Calculated properties

Task: estimate the HSE06+D3 result for Mg2TeSe (R3m).
Answer: calculated Eg^dir 2.75 eV, calculated SOC-corrected band gap 2.45 eV, density ρ 3.73 g/cm³ and formation energy ΔEcp relative to the most competing phases 104 meV per atom

Q: What does hybrid DFT (HSE06) give for TaVI6 (P-31m)?
A: The calculated Eg^dir is 0.89 eV and the calculated SOC-corrected band gap is 0.83 eV.

Q: What does hybrid DFT (HSE06) give for PbSn4Te5 (I4/mmm)?
A: The calculated Eg^dir is 0.35 eV and the calculated SOC-corrected band gap is 0.06 eV.

Q: What does hybrid DFT (HSE06) give for Ho(TeO3)Cl (Pnma) (remark: 4f levels left out)?
A: The calculated Eg^dir is 5.21 eV.